- La2CuZnAs2O2 in P-4m2, no. 115: DFT (r2SCAN) spectral reflectance R(λ) at 450 nm 30 %, spectral reflectance R(λ) at 550 nm 26 %, spectral reflectance R(λ) at 633 nm 21 %, spectral reflectance R(λ) at 650 nm 20 %